Simulation summary

According to MS2, cubic InF3 (Fm-3m, cubic) (on the lattice of BiF3) has an average DOS within approximately ±0.2 eV of the Fermi level of 0.029 states/eV per atom.
At the r2SCAN level, a sheet of Ti4SSe7 (remark: doubtful) shows an average DOS within approximately ±0.2 eV of the Fermi level of 0.152 states/eV per atom.
At the PBEsol level, orthorhombic VWO4 (Cmmm, orthorhombic) (at 5 GPa) shows an average DOS within approximately ±0.2 eV of the Fermi level of 0.553 states/eV per atom, a spin polarization near EF of 12.58 % and a largest single-site spin moment (m_max) of 1.194 Bohr magnetons.
At the PBEsol+U level, orthorhombic WHfO4 (Cmmm, orthorhombic) (at 8 GPa) shows an average DOS within approximately ±0.2 eV of the Fermi level of 0.431 states/eV per atom.
At the r2SCAN level, rhombohedral Ti4WC5 (R-3m, rhombohedral) shows an average DOS within approximately ±0.2 eV of the Fermi level of 0.221 states/eV per atom.
According to LDA, hexagonal Pd3Ir3GeSi2 (P-6, hexagonal) has an average DOS within approximately ±0.2 eV of the Fermi level of 0.662 states/eV per atom.
At the PBEsol level, orthorhombic CdSbSnI (Pmmn, orthorhombic) shows an average DOS within approximately ±0.2 eV of the Fermi level of 0.378 states/eV per atom.
According to PBE+D3(BJ), trigonal ordered Hf0.5Ti0.5Te2 (P-3m1, trigonal) (-1% uniaxial strain along [11-20]) has an average DOS within approximately ±0.2 eV of the Fermi level of 0.396 states/eV per atom, an E_strain of 0.644 meV/atom and a uniaxial stress (+ tensile, − compressive) of -0.763 GPa.
At the PBE level, BaRu2Sb2S (P4/mmm) shows an average DOS within approximately ±0.2 eV of the Fermi level of 0.821 states/eV per atom, a spin polarization near EF of -9.54 % and a largest single-site spin moment (m_max) of 0.610 Bohr magnetons.
According to revPBE, SnMoSSe3 (P3m1) has an average DOS within approximately ±0.2 eV of the Fermi level of 0.177 states/eV per atom.
At the PW91 level, tetragonal BaFe2PAs (I4mm, tetragonal) shows an average DOS within approximately ±0.2 eV of the Fermi level of 0.562 states/eV per atom.
According to PBE, Hg2AsF (P-6m2) (+1.5% biaxial strain in the (0001) plane) has an average DOS within approximately ±0.2 eV of the Fermi level of 0.294 states/eV per atom, a mean Fermi velocity ⟨vF⟩ of 5.702 10⁵ m/s and an average of the two in-plane principal stresses (tension taken as positive) of 1.324 GPa.